GaBN2 (Aem2) (at 1 GPa) was studied in rev-vdW-DF2, where its calculated E_g^dir equals 3.245 eV. Sn2TeS6 (P-31m) was studied in rev-vdW-DF2, where its mean atomic volume equals 23.7 Å^3/atom.